First-principles data

PBEsol run on Co (Fm-3m), kink in the A-type step on the (111) surface, Co atom with coordination number 8 (cutoff 2.94 Å) on the unreconstructed (659) vicinal surface, kink spacing 8.6 Å, terrace width 8.1 Å finished: outward displacement from the bulk site (normal to the vicinal surface) = -0.08 Å, mean change in its bond lengths from the bulk = -1.4 %, centre of its occupied d states (relative to the Fermi level) = -2.02 eV, atomic magnetic moment = 1.73 μB
RPBE//r²SCAN+rVV10 run on SiO2(0001) (α-quartz, 9.7 geminal SiOH/nm²), etch step (*O)2SiF2 + HCl(g) + NH3(g) → (*O)SiClF2 + *OH + NH3(g) (HCl breaking the Si-O back bond, with NH3 as the proton's relay), supercell cross-section 1.44 nm² (remark: r2SCAN+rVV10 missed its lab check on barriers; a higher saddle may lie on the way; the saddle covers only a later part of the step) finished: transition-state energy (relative to the separated reactants) = 1.47 eV
rev-vdW-DF2//r²SCAN+rVV10 run on otherwise H-covered 4H-SiC(0001) with bilayer steps, reaction H(g) + CH3* → CH4(g) (abstraction by a radical) at a surface C atom at a step's edge, a neighbouring C bears H, 2.62 nm² cell (remark: r2SCAN+rVV10 missed its lab check on barriers) finished: activation barrier (from the adsorbed state) = 0.85 eV, transition-state energy (relative to the separated reactants) = 0.75 eV, reverse barrier (from the adsorbed products) = 2.32 eV, overall barrier (largest rise from any state to a later one, desorption included) = 0.85 eV
HSE06 run on cubic boron nitride, substitutional Cu on the B site, charge +1, spin 3/2, about Td symmetry, nucleus: Cu with 4 N at 1.80 Å, part of the defect and with the most spin finished: net spin on the atom (in its Voronoi cell) = 0.843 electrons, net s spin on the atom (in its PAW sphere) = -0.018 electrons, net p spin on the atom (in its PAW sphere) = 0.121 electrons, net d spin on the atom (in its PAW sphere) = 0.687 electrons
r²SCAN with half a core hole run on amorphous InGaZnO4 of low density (5.24 g/cm³), O atom (of a hydroxyl; neighbours Zn at 2.03 Å (which has 4 O), Zn at 2.08 Å (4 O), Zn at 2.10 Å (4 O); H at 0.966 Å; 0.97 Å from the defect) at interstitial H (charge +1; as a hydroxyl; nearest metals Zn at 2.7 Å, Zn at 2.7 Å, Zn at 2.7 Å, Zn at 3.5 Å and In at 3.8 Å) (remark: such values missed their lab check; a learned potential made the glass) finished: shift of the onset of the O K-edge absorption (relative to the same atom without the defect) = 2.92 eV, shift of the centroid of the O K-edge absorption (relative to the same atom without the defect) = 1.64 eV
r2SCAN run on N vacancy with added H and F near the interface of Al2O3 on GaN(0001), 1.5 Å into the GaN from its (0001) gallium-face interface with Al2O3 (interface 1) (remark: one site in one model; a metastable level in HSE06; the same calculation in HSE06 missed its lab check) finished: transition level above valence band of GaN (0/-1) = 1.51 eV
ωB97M-V/SMD//B3LYP-D4 run on rupture of the Si–N linkage of Si(OH)F2–NHSiH3 (a molecular model of silicon nitride) by H3PO4 and H3O⁺ acting together in water, 1 M pre-complexed etchant, +3 explicit H2O, associative route (remark: this method missed its lab check; no saddle was found, so a constrained structure stands in for it) finished: Gibbs energy of the third transition state relative to the separated reactants (Si-N breaks, 25 °C) = 21.4 kJ/mol
RPBE//rev-vdW-DF2 run on the reaction Co(CH2CHCH2)(CO)3(g) + 2 SiH2I2(g) → CoSi2(s) + 3/2 C2H2(g) + 3 CO(g) + 3 H2(g) + 2 I2(g) (remark: this method missed its lab check, putting depositions too far uphill) finished: electronic reaction energy = 6.68 eV, reaction free energy with each gas at 1 bar (200 °C) = 2.17 eV, reaction free energy with each gas at 1 bar (300 °C) = 1.36 eV, reaction free energy with each gas at 1 bar (400 °C) = 0.54 eV
optB88-vdW//rev-vdW-DF2 run on reaction Al(dmap)(CH3)2* → Al(CH3)2* + dmap* on Ni(111), dmap: 1-dimethylamino-2-propoxide (remark: the same calculation in rev-vdW-DF2 missed its lab check; a pose with a barely broken bond is lower; only an estimate, as no saddle converged; further bonds break past the saddle) finished: activation barrier from the adsorbed reactant = 1.26 eV
HISS + one-dimensional multiphonon theory with HSE06 coupling run on β-Si3N4 (P63/m), Mg_Si–Ti_Si center, μ_tot(q = -2) = 0 μB, μ_tot(q = -3) = 1 μB (remark: the pair isn't bound at some charges; the repulsion is overstated; such values missed their lab check badly, and real capture can be far faster) finished: direct multiphonon capture cross-section at 300 K (electron capture at charge -2) = 1.3e-20 cm²
r2SCAN run on amorphous In-Ga-Zn oxide (In:Ga:Zn = 4:1:1), Ga atom (with a share of the trapped electrons; neighbours O at 1.82, 1.84 and 1.95 Å; nearest metal In at 2.60 Å; 1.47 Å from the defect) at an O vacancy with one H 3.2 Å away (charge -1; as H on metal; the missing O was bonded to 2 In, 1 Ga and 1 Zn; the metals nearest to the vacant site are Ga at 1.5 Å, In at 1.9 Å, In at 2.1 Å, Ga at 3.7 Å and In at 3.8 Å) (remark: not checked against measurements; a learned potential made the glass; it may ionize in a larger cell; metals trap two of the electrons, and in HSE06 such forms are almost never as stable as charge +1; includes a lasting rearrangement of the glass; without the cell's charged background, about 0.2 eV higher per unit of positive charge; with the core hole its sign may differ) finished: initial-state Ga 1s binding-energy shift (relative to its element's mean in the defect-free film) = 0.14 eV, initial-state Ga 1s binding-energy shift (relative to the same atom without the defect) = 0.10 eV
r²SCAN+rVV10 run on bare Ir(111), reaction SiCl4 → SiCl3* + Cl* (dissociative adsorption), 1.02 nm² cell (remark: this method missed its lab check on barriers) finished: activation barrier (from the adsorbed state) = 0.01 eV, transition-state energy (relative to the separated reactants) = -1.07 eV, reverse barrier = 1.00 eV, overall barrier (largest rise from any state to a later one) = 0.01 eV
r2SCAN run on a-In–Ga–Zn–O with cation ratio In:Ga:Zn = 2:1:3, In atom (bonded to 6 O; 3.69 Å from the defect) at interstitial H (charge +1; as a hydroxyl; nearest metals In at 2.6 Å, Ga at 2.6 Å, In at 2.7 Å, In at 3.1 Å and In at 3.2 Å) (remark: such values missed their lab check, which had only other elements; a learned potential made the glass; includes a lasting rearrangement of the glass) finished: quadrupole coupling C_Q of ¹¹⁵In = 132 MHz, field-gradient asymmetry η = 0.19
rev-vdW-DF2 run on single Pd atom adsorbed on monolayer 1T-HfS2 (remark: the same calculation in r2SCAN+rVV10 missed its lab check on barriers) finished: hopping diffusion barrier in the easiest direction = 0.656 eV
r²SCAN+rVV10 run on Ga dangling bond back-bonded to three N atoms near the interface of SiO2 on the polar faces of Al0.25Ga0.75N, 0.6 Å into the Al0.25Ga0.75N from interface 1, the metal face, (0001), of Al0.25Ga0.75N against SiO2, total charge 0, reaction: among the atoms of Ga-H + HF, a step that breaks Ga-H and F-H and forms Al-F and H-H (remark: one path at one site in one model; a more direct path may be much lower; an end point may not be fully relaxed; not checked against measurements) finished: reverse barrier = 0.69 eV
PBEsol on HSE06 geometries run on AlN, Mg_Al–V_N center, charge -1, spin 1/2, about Cs symmetry, nucleus: Al with 3 N at 1.90 to 1.94 Å, 3.12 Å from the atom with the most spin, mean of 2 alike finished: quadrupole coupling eQVzz/h of ²⁷Al = 5.29 MHz, net spin on the atom (in its Voronoi cell) = 0.130 electrons